DFT results

Formula & System & Functional & Remark & Acidity constant pK_a at 25 °C \\
\hline
aqueous deprotonation step [Mn(OH)3(H2O)]⁻ → [Mn(OH)4]²⁻ + H⁺ & - & LC-ωPBE-D3(BJ)/SMD//B3LYP-D4 with no outer waters and a literature proton hydration energy & the same calculation in ωB97M-V/SMD missed its lab check; the method's mean absolute error on like measurements is 4.1 log units & 18.1 \\
deprotonation of C6H6N3⁺ to C6H5N3 and H⁺ in aqueous solution & ligand, in any protonation state: benzotriazole & LC-ωPBE-D3(BJ)/SMD//B3LYP-D4 with no outer waters and a literature proton hydration energy & the same calculation in ωB97M-V/SMD missed its lab check; the method's mean absolute error on like measurements is 3.8 log units & -0.3 \\
the aqueous equilibrium [WO(C6H4O2)(OH)2(H2O)] ⇌ [WO2(C6H4O2)(OH)(H2O)]⁻ + H⁺ & ligand, in any protonation state: catecholate & ωB97M-V/C-PCM//B3LYP-D4 with no outer waters and a literature proton hydration energy & the same calculation in ωB97M-V/SMD missed its lab check & -1.7 \\
[FeCl2(H2O)4](aq) ⇌ [FeCl2(OH)(H2O)]⁻(aq) + 2 H2O + H⁺(aq) & - & r2SCAN-D4/SMD//B3LYP-D4 with 12 explicit outer waters & the same calculation in ωB97M-V/SMD missed its lab check; the method's mean absolute error on like measurements is 2.6 log units & 8.1 \\
aqueous deprotonation step [Pt(OH)3(H2O)]⁻ → [Pt(OH)4]²⁻ + H⁺ & - & r2SCAN-D4/SMD//B3LYP-D4 with no outer waters and a literature proton hydration energy & the same calculation in ωB97M-V/SMD missed its lab check; the method's mean absolute error on like measurements is 4.0 log units & 12.0 \\
aqueous deprotonation step [TeO(HO2)(OH)4]⁻ → [TeO2(HO2)(OH)3]²⁻ + H⁺ & ligand, in any protonation state: peroxide & ωB97M-V/C-PCM//B3LYP-D4 with no outer waters and a literature proton hydration energy & the same calculation in ωB97M-V/SMD missed its lab check & 14.5 \\
aqueous-phase deprotonation [Rh(H2O)6]³⁺ → [Rh(OH)(H2O)5]²⁺ + H⁺ & - & PBE0-D3(BJ)/SMD//B3LYP-D4 with 12 explicit outer waters & the same calculation in ωB97M-V/SMD missed its lab check; the method's mean absolute error on like measurements is 2.2 log units & -0.8 \\
ionization of [Pd(C3H4N2)(H2O)3]²⁺ in water to H⁺ and the conjugate base [Pd(C3H4N2)(OH)(H2O)2]⁺ & ligand, in any protonation state: imidazole & r2SCAN-D4/SMD//B3LYP-D4 with 12 explicit outer waters & the same calculation in ωB97M-V/SMD missed its lab check; the method's mean absolute error on like measurements is 2.6 log units; a structure keeps a stray imaginary mode & 2.7 \\
the aqueous equilibrium [TaF(OH)4(H2O)] ⇌ [TaF(OH)5]⁻ + H⁺ & - & ωB97M-V/C-PCM//B3LYP-D4 with no outer waters and a literature proton hydration energy & the same calculation in ωB97M-V/SMD missed its lab check & 2.7 \\
the aqueous equilibrium [Ru(NH3)5(H2O)]³⁺ ⇌ [Ru(NH3)5(OH)]²⁺ + H⁺ & - & PBE0-D3(BJ)/SMD//B3LYP-D4 with no outer waters and a literature proton hydration energy & the same calculation in ωB97M-V/SMD missed its lab check; the method's mean absolute error on like measurements is 4.1 log units & 0.8 \\
the aqueous equilibrium [SbF2(OH)(H2O)2] ⇌ [SbF2(OH)2]⁻ + H2O + H⁺ & - & LC-ωPBE-D3(BJ)/SMD//B3LYP-D4 with no outer waters and a literature proton hydration energy & the same calculation in ωB97M-V/SMD missed its lab check; the method's mean absolute error on like measurements is 4.1 log units & 4.6 \\
[ScCl(H2O)7]²⁺ = [ScCl(OH)(H2O)4]⁺ + 2 H2O + H⁺ (aqueous) & - & r2SCAN-D4/SMD//B3LYP-D4 with 12 explicit outer waters & the same calculation in ωB97M-V/SMD missed its lab check; the method's mean absolute error on like measurements is 2.6 log units & -1.1 \\